DFT results

Al2Y4O (space group I4/mmm, #139) was studied in PBEsol, where its formation energy from the elements equals -1.06 eV per atom.
rock-salt YAs (space group Fm-3m) was studied in r²SCAN, where its G_VRH equals 57.45 GPa, its aggregate Young's modulus Y (VRH) equals 139.7 GPa, its elastic modulus C11 equals 189.5 GPa, its elastic modulus C12 equals 27.97 GPa, its elastic modulus C44 equals 45.61 GPa and its frequency of the highest optical mode at Γ in the computed cell equals 196.1 1/cm.
Within LDA, Hg5Se2Te3 (space group R3m) (+0.75% uniaxial strain along [1-100]) is found to have a strain energy of 0.179 meV/atom and a uniaxial tensile stress (negative in compression) of 0.267 GPa.
Within PET-MAD-S 1.6 (machine-learned potential), Ti2MoRu9 (space group P-3m1) is found to have an elastic modulus C44 of 58.13 GPa, a Voigt-Reuss-Hill Poisson ratio ν_VRH of 0.363, a longitudinal sound speed in the polycrystalline material of 5.518 km/s, a transverse sound velocity v_t of the polycrystalline aggregate of 2.561 km/s and an elastic-constant Debye temperature T_D of 356.0 K.
Within HSE06, SnSrAs (space group P2_1/m, #11) is found to have a DOS near E_F (about ±0.4 eV) of 0.324 states/eV per atom.
Within vdW-DF-cx, cubic antiperovskite Mg3NSb ((001) in-plane biaxial strain of +1.6%) is found to have a strain energy of 4.450 meV/atom and an average in-plane stress (tensile positive) of 2.501 GPa.
Within SCAN+rVV10, AuCuBa2O4 (space group C2/m, #12) (remark: doubtful) is found to have an average electron effective mass of 1.77 m_0.
NbAl2LiO6 (space group R3, #146) was studied in PBEsol, where its crystal density equals 4.381 g cm⁻³, its mean distance to the closest neighbouring atom equals 1.895 angstrom, its lattice constant a equals 4.967 angstrom, its cell length c equals 13.29 angstrom and its mean distance d_avg of the 3 nearest atoms from the Al site equals 1.879 angstrom.
Within WC, Li2CuPS4 (space group I-4) is found to have an average electron effective mass of 1.18 m_0.
Within rVV10, PtCuCaSi2 (space group I-4m2, #119) (+2.4% (001) biaxial strain, out-of-plane dimension fixed) is found to have a DOS near E_F (about ±0.2 eV) of 0.462 states/eV per atom, a strain energy of 12.29 meV/atom and an average in-plane stress (tensile positive) of 4.527 GPa.
SnPo (space group F-43m, #216) was studied in OFR2, where its DOS near E_F (about ±0.2 eV) equals 0.344 states/eV per atom and its mean magnitude of the group velocity on the Fermi surface equals 4.425 10⁵ m/s.
Pt4Pd5Au3 (space group Cm) was studied in HSE12, where its DOS near E_F (about ±0.4 eV) equals 0.691 states/eV per atom.
NaIn2GaI4 (space group P2/m) was studied in PET-MAD-S 1.6 (machine-learned potential), where its formation energy from the elements equals -0.80 eV per atom.
Al2B4N5Sb (space group R3) was studied in r²SCAN, where its elastic modulus C13 equals 75.66 GPa, its elastic modulus C33 equals 236.7 GPa, its elastic modulus C44 equals 64.97 GPa, its Voigt-Reuss-Hill Poisson ratio ν_VRH equals 0.256, its longitudinal sound speed in the polycrystalline material equals 8.773 km/s and its transverse sound velocity v_t of the polycrystalline aggregate equals 5.023 km/s.
Within r²SCAN, Ga2Al2TeS3Se2 (space group P1) is found to have a calculated band gap of 2.23 eV.
MgRh2Li (space group Fm-3m, #225) was studied in HSE06, where its B_0 equals 115 GPa.
Within r²SCAN, Sc2Pd2ZnAu (space group Amm2) (remark: without LO-TO splitting) is found to have a highest phonon wavenumber at q = 0 (without LO–TO splitting) of 257 1/cm.
Within PET-OMAD-S (machine-learned potential), ZnCd5Se2Te4 (space group P3m1, #156) is found to have a lowest optical-branch frequency at the BZ center (negative for an imaginary mode) of 18.28 1/cm.
PtIr3Nd2 (space group R-3m, #166) was studied in HSE06, where its DOS near E_F (about ±0.4 eV) equals 0.511 states/eV per atom, its spin polarization near E_F equals 8.84 % and its largest single-site spin moment (m_max) equals 3.068 μ_B.
Ge5Sn (space group I-4m2, #119) was studied in GFN1-xTB (tight binding), where its V/N equals 25.5 A^3/atom.
Within r²SCAN, Ag4Ti3Zr (space group P4mm, #99) (remark: doubtful) is found to have an electron-phonon mass enhancement parameter λ of 0.279.
Cu4Zn2SiGeS8 (space group Pm) was studied in r²SCAN, where its average electron effective mass equals 0.26 m_0.
Within PET-OMat-S (machine-learned potential), OsBeSi (space group I4mm, #107) is found to have a V/N of 11.5 A^3/atom.
Si2AsN3 (space group P2_1, #4) was studied in PBEsol (remark: doubtful: the cell and its end members may not have kept one structure), where its ΔE_mix vs. Pa-3 SiN2 and Pa-3 SiAs2 equals 359.3 meV/atom.